Computed values

We ran DFT-HSE06 on SrCa5Se6 (C2/m) and found that its theoretical band-gap energy is 3.02 eV.
We ran r2SCAN+SOC on the (100) ZrWGe surface (Pnma) (14.0 Å slab) and found that its theoretical band-gap energy is 0.00 eV.
We ran PBEsol+DMFT on the (100) SrFe2NAs surface (Cmcm) (5.8 Å slab) and found that its theoretical band-gap energy is 0.00 eV.
When Li3Ca2Sc3 (Amm2) is calculated with HSE12s, the theoretical band-gap energy is 0.00 eV.
We ran PBEsol+DMFT on the (001) surface of SrCoGe2O6 (C2/c) (7.9 Å film) and found that its theoretical band-gap energy is 3.70 eV.
When KF (Pm-3m) is calculated with DFT-PBEsol, the theoretical band-gap energy is 6.59 eV. Measurements on KF (rocksalt, Fm-3m) find a band gap of 10.9 eV (80 K, direct, Γ15(3/2)-Γ1 interband threshold, optical absorption).
When a (100) slab of dicobalt germanide (Co2Ge) (Pnma) (9.9 Å slab) is calculated with HISS, the theoretical band-gap energy is 0.00 eV. Experiment gives bulk Co2Ge (hexagonal, P63/mmc) a band gap of 0 eV (metallic, no gap).
When YRhPdIn (F-43m) is calculated with MGGAC, the theoretical band-gap energy is 0.00 eV.
We ran HSE12s on the (101) Au5Zn4Ge surface (P4/mmm) (6.3 Å slab) and found that its theoretical band-gap energy is 0.00 eV.
We ran DFT-HSE06 on a slab model of the (010) surface of MnCr2TaO8 (around 10 Å in thickness, indices relative to the ordered structure's axes, outermost O exchanged for S) and found that its theoretical band-gap energy is 0.00 eV.
We ran DFT-r2SCAN on K2AuCoO4 (Amm2) and found that its theoretical band-gap energy is 1.28 eV.
We ran PBEsol+D3 on the (010) Ag2TeS3 surface (Cc) (17.0 Å slab) and found that its theoretical band-gap energy is 1.40 eV.